DFT results

Formula & Functional & Remark & Result \\
\hline
amorphous Sn45Zn23Ge21Si11 oxide & r2SCAN+rVV10 & a learned potential made the glass & specific mass 5.32 g/cm^3 \\
amorphous Si₃₀.₂Al₄.₅O₆₁.₃N₃.₉ & r2SCAN+rVV10 & a learned potential made the glass; this method failed its lab check; its conductivities tend to be low & 600 K thermal conductivity by the Allen-Feldman (AF) method 1.17 W/m·K \\
amorphous zirconium-hafnium-phosphorus (71 at.% Zr, 21 at.% Hf and 8 at.% P) & r²SCAN & a learned potential made the glass & gravimetric density 7.848 g/cm^3; mean number of nearest neighbours 12.033; bond length averaged over all bonds 3.152 angstrom; formation energy -0.139 eV/atom \\
amorphous silicon-tellurium-selenium (9 at.% Si, 62 at.% Te and 29 at.% Se) & r2SCAN+rVV10 & a learned potential made the glass; this method failed its lab check; its conductivities tend to be low & 600 K thermal conductivity by the Allen-Feldman (AF) method 0.130 W/m·K \\